Computed values

Q: What does r2SCAN on r2SCAN+rVV10 geometries give for a freestanding (001)-oriented HfO2 thin film 6 cation layers thick, cut from the ferroelectric orthorhombic Pca2_1 phase (polar axis along c, 1×2 cell, OH⁻ added to the positive face and H⁺ to the negative face, 2 of each per 52 Å² cell) (remark: not checked against measurements; rough, as the bare film leaves this phase)?
A: The H2O uptake energy of the bare film, normalised to the number of charge pairs placed on its faces (negative if favourable) is -0.975 eV.

Q: What does PBEsol on r2SCAN+rVV10 geometries give for a free-standing (011) film of 8 cation layers cut from polar orthorhombic (Pca21) ZrO2 (polar axis c, with 1 × (O replaced by 2 Cl) on each face per 38 Å² cell, faces named by its polarization as cut) (remark: not checked against measurements; the film left that phase as it relaxed, and what it became depends on the search; rough, as the bare film leaves this phase)?
A: The ΔE per O → 2 Cl exchange vs. the bare slab (HCl in, H2O out, negative if favorable) is -1.479 eV.

Task: estimate the PBEsol on r2SCAN+rVV10 geometries result for a freestanding (001)-oriented Hf0.5Zr0.5O2 thin film 6 cation layers thick, cut from the ferroelectric orthorhombic Pca2_1 phase (polar axis c, Hf and Zr in alternate planes, with 1 × (O added as a peroxide) on each face per 26 Å² cell, faces named by its polarization as cut) (remark: not checked against measurements; the film left that phase as it relaxed, and what it became depends on the search; rough, as the bare film leaves this phase).
Answer: energy to add oxygen from O2 to the adsorbate-free film as peroxide, per added atom (negative if downhill) -0.235 eV